We ran HSE06+SOC on hole transport in rhombohedral CaUO₄ and found that its maximum PF/τ at 300 K is 36 ×10¹⁰ W/(m K² s), its maximum PF/τ at 600 K is 48 ×10¹⁰ W/(m K² s) and its maximum PF/τ at 900 K is 47 ×10¹⁰ W/(m K² s).

We ran r2SCAN+rVV10 on RhSbSe4 (space group C2/m) (at 600 K) and found that its κ_lat (a axis) is 1.2 W m-1 K-1, its κph ∥ b is 12 W m-1 K-1 and its κ_lat (c axis) is 10 W m-1 K-1.

When the P 2p core level of Sr3P2F (space group C2/c) (reference: CoP, in space group 62) is calculated with r²SCAN, the core-level binding energy referenced to the VBM is 126.91 eV, the core-level shift is -2.59 eV, the initial-state BE shift is -3.24 eV and the screening contribution to ΔEB is 0.65 eV.

When FeNi₈ (space group I4/mmm) is calculated with r²SCAN, the per cent change in a-axis length for a unit-cell volume change of 1 per cent is 0.33 and the percentage lattice strain Δc/c at 1% volume dilatation is 0.33.

We ran r²SCAN on LaMg₂VN₄ (space group Pmn2₁) (calculated at 600 K) and found that its κ_lat (a axis) is 4.8 W m-1 K-1, its κph ∥ b is 2.5 W m-1 K-1 and its κ_lat (c axis) is 3.6 W m-1 K-1.

When holes in AgPtAsS2 (space group Cmc21) is calculated with HSE06+SOC, the maximum S²σ/τ at 600 K for abs(S) ≥ 100 μV/K is 9.5 ×10¹⁰ W/(m K² s).

We ran r2SCAN+SOC on RbAuI₃ (space group C2/m) (remark: The undoped crystal's own electrons and holes change the coefficient by 10 μV/K or more up to 10¹⁹ per cm³ at 600 K and up to 10²⁰ at 900 K, and the second set's often at heavier doping and lower temperature too. Those values, of which some even have their sign reversed, hang on the gap, and on giving electrons and holes the same relaxation time. r2SCAN usually makes a gap too narrow. HSE06 gives these bands a gap of 0.79 eV) and found that its undoped Seebeck coefficient along the third-best conducting direction at 300 K is 1007 uV/K, its undoped Seebeck coefficient along the third-best conducting direction at 600 K is 645 uV/K and its undoped Seebeck coefficient along the third-best conducting direction at 900 K is 466 uV/K.

When SrAg₆O₄ (space group Pnna) is calculated with HSE06, the high-frequency dielectric constant is 5.75, the refractive index n is 2.40, the birefringence δ is 0.005, the below-gap reflectance is 0.169 and the electronic polarizability is 26.5 Å³ per formula unit.

When Ca2Ir2Cu (space group Immm) is calculated with r²SCAN, the Tc using a Morel–Anderson pseudopotential μ* of 0.10 is 0.00 K and the Tc using a Morel–Anderson pseudopotential μ* of 0.16 is 0.00 K.

We ran r2SCAN+SOC on hole transport in Li₁₄P₂O₃N₆ (space group P3̄) and found that its S (900 K, doping 1e+18 cm⁻³) is 850 uV/K, its S (900 K, doping 1e+19 cm⁻³) is 652 uV/K, its S (900 K, doping 1e+20 cm⁻³) is 453 uV/K and its S (900 K, doping 1e+21 cm⁻³) is 252 uV/K.

We ran r²SCAN on thortveitite (Sc2Si2O7) (space group C2/m) (at 300 K) and found that its median mean free path Λ of thermal energy carriers is 45 nm, its median heat-carrier speed is 4.2 km s⁻¹ and its thermal-conductivity-weighted median phonon lifetime is 7.4 ps.

When SrHf(PO₄)₂ (space group C2/m) is calculated with r²SCAN (remark: has imaginary modes), the high-frequency dielectric constant is 2.83, the refractive index n is 1.68, the birefringence δ is 0.023, the below-gap reflectance is 0.065, the electronic polarizability is 15.1 Å³ per formula unit and the ωLO,max is 1211 1/cm.

When Pr₂TiO₅ (space group Pnma) (calculated at 300 K) is calculated with r²SCAN, the cubic-to-harmonic force ratio in percent at classical thermal displacements is 14, the percentage contribution of four-phonon processes to the scattering of heat-carrying phonons is 6 and the coherence contribution to lattice thermal conductivity in percent is 11.

When Rb₂WBr₆ (space group C2/m) is calculated with r2SCAN+U+rVV10, the RMS atomic displacement (Br, a axis, 298 K) is 0.183 angstrom, the u_rms(Br) along b at 298 K is 0.181 angstrom and the Br c-axis RMS displacement at 298 K is 0.182 angstrom.

We ran r²SCAN on Hg2OCl (space group C2/c) (at 300 K) and found that its a-axis lattice thermal conductivity of a single 100 nm grain is 0.80 W m-1 K-1, its phonon thermal conductivity in the b direction inside one 100 nm grain is 0.90 W m-1 K-1 and its κL ∥ c (within one 100 nm grain) is 0.78 W m-1 K-1.

We ran HSE06+SOC on electrons in the conduction band of K₂SiP₂ (space group Ibam) and found that its maximum S²σ/τ at 600 K for abs(S) ≥ 100 μV/K is 22 ×10¹⁰ W/(m K² s).

When K₂Sn₂Si₂O₇ (space group P3̄m1) is calculated with r²SCAN, the mean K on-site force constant is 39 N/m, the mean Sn on-site force constant is 230 N/m, the mean Si on-site force constant is 717 N/m and the mean O on-site force constant is 290 N/m.

We ran HSE06 on Tb₂O₂Te (space group I4/mmm) and found that its Seebeck coefficient α at 900 K without doping is 595 uV/K.

When electrons in the conduction band of K₄BeAs₂ (space group R3̄m) is calculated with HSE06+SOC, the S (900 K, doping 1e+18 cm⁻³) is -475 uV/K, the S (900 K, doping 1e+19 cm⁻³) is -280 uV/K and the S (900 K, doping 1e+20 cm⁻³) is -113 uV/K.

When hole transport in SrCaZnSbP (space group Cmc2₁) is calculated with HSE06+SOC, the maximum PF/τ at 300 K is 2.9 ×10¹⁰ W/(m K² s), the maximum PF/τ at 600 K is 7.9 ×10¹⁰ W/(m K² s) and the maximum PF/τ at 900 K is 14 ×10¹⁰ W/(m K² s).

When hole transport in ScNbCo₂Bi₂ (space group Pmn2₁) is calculated with r2SCAN+SOC (remark: The undoped crystal's own electrons and holes change the coefficient by 10 μV/K or more up to 10¹⁹ per cm³ at 900 K, and the second set's often at heavier doping and lower temperature too. Those values hang on the gap, and on giving electrons and holes the same relaxation time. HSE06 gives these bands a gap of 1.01 eV), the S (600 K, doping 1e+18 cm⁻³) is 642 uV/K, the S (600 K, doping 1e+19 cm⁻³) is 454 uV/K, the S (600 K, doping 1e+20 cm⁻³) is 262 uV/K and the S (600 K, doping 1e+21 cm⁻³) is 126 uV/K.

When the S 2p core level of Ag3PS4 (space group Pmn21) (reference: 2H-TaS2, in space group 194) is calculated with r²SCAN, the core-level binding energy referenced to the VBM is 161.84 eV, the core-level shift is 1.03 eV, the initial-state BE shift is 0.45 eV and the screening contribution to ΔEB is 0.58 eV.

When KFe(SO₄)₂·H₂O (space group P2₁/m) is calculated with r2SCAN+U, the E_f is -1.7 eV per atom.

When Al 2p3/2 core-level photoemission in Al₂Ge₂O₇ (space group C2/c) is calculated with HSE06, the core-level binding energy referenced to the VBM is 71.10 eV.